{"compound": "heavily Se-doped 4H-SiC (P6_3mc) with 6.25% substitution on the Si sublattice (3.0×10²¹ cm⁻³)", "system": "periodic array of neutral dopants, site beside 4 C (quasi-cubic), at the undoped r2SCAN lattice, site symmetry m, no spin-orbit coupling", "method": "DFT (r2SCAN)", "remark": "not checked against measurements", "theoretical band gap of the undoped host [eV]": 2.605}
{"compound": "an O vacancy near the interface of SiO2 on Si0.5Ge0.5(001) strained to Si", "system": "5.7 Å into the amorphous SiO2 from interface 1, total charge +1, reaction: Si-H-Si → Si-Si + H on a nearby anion", "method": "r2SCAN + transition-state theory with a kT/h prefactor", "remark": "one path at one site in one model; not checked against measurements", "log10 of the zero-point-corrected forward rate per second (at 125 °C)": -17.6, "log10 of the zero-point-corrected forward rate per second (at 400 °C)": -4.9}